Compound	Case	Theory	Remark	log10(k_f/s⁻¹) at 200 °C, per site at unit coverages	log10(k_f/s⁻¹) at 300 °C, per site at unit coverages	log10(k_f/s⁻¹) at 400 °C, per site at unit coverages	300 °C reverse rate constant per site at unit coverages, log10(k/s⁻¹)
reaction Ru(cymene)* + O* → Ru* + cyclo[C(CH(CH3)2)CHCHC(CH3)(O)CHCH]* on Ru(10-11)	cymene: p-cymene	harmonic transition-state theory on RPBE//rev-vdW-DF2	the saddle is only one stage's, and another may be higher; DFT didn't follow the whole path	-19.3	-13.9	-10.1	-0.3